{"compound": "4H-silicon carbide", "space_group": "P63mc, no. 186", "system": "Cd substituting for Si, 4H polytype, charge +1, spin 3/2, on the hexagonal site of Si, about C3v symmetry, nucleus: Si with 4 C at 1.86 to 1.88 Å, 1.86 Å from the atom with the most spin, mean of 3 alike, the higher in isotropic coupling's size of 2 such", "method": "HSE06 hybrid DFT", "remark": "the isotropic part lacks core polarization", "²⁹Si HFC Axx (principal value of smallest magnitude) [MHz]": 6.92, "median-magnitude eigenvalue of A(²⁹Si) [MHz]": 7.88, "silicon-29 hyperfine interaction along the principal axis of strongest coupling [MHz]": 7.96}